Computed values

revPBE+D3 predicts that hexagonal Laves phase YOs2 has a unit-cell edge length a of 5.268 Å and a c-axis lattice parameter of 8.757 Å. In the lab, YOs2 (P63/mmc) shows a = 5.307, c = 8.786 Å (MgZn2 type (C14)).
DFT (r2SCAN) gives InI (space group Cmcm, orthorhombic) (geometry optimized at the r²SCAN-D4 level) an ε∞ of 8.69. When InI (Cmcm) is measured, the electronic permittivity is 7.7.